Calculated properties

With PBEsol, we obtain for TiO₂ [P4₂/nmc] a highest zone-centre vibration of the computed cell of 750.9 cm⁻¹.

Calculations on an atomically thin sheet of MoSTe [P6₃mc] (5-layer stack) with PET-OMat-S+D3(BJ) (machine-learned potential) yield a cleavage energy of 0.66 J/m2.